Calculated properties

1. non-crystalline SiO2 carrying 4.1 OH per nm² of surface, C atom (in C12H34N4Zr; bonded to 3 H and N; one of 4 alike) of reacted Zr(NEtMe)4 (turned into C12H34N4Zr (with H2 from the slab, on O)), adsorption density 0.69 nm⁻²: HSE06 ΔSCF on r2SCAN+rVV10 geometries (remark: not checked against measurements; one small patch, and a learned potential made the glass; the surface is metastable, as it has a lower form; other products may be lower) core-level C 1s binding-energy shift (relative to C bonded to 3 H and N in gaseous Zr(NEtMe)4) 0.62 eV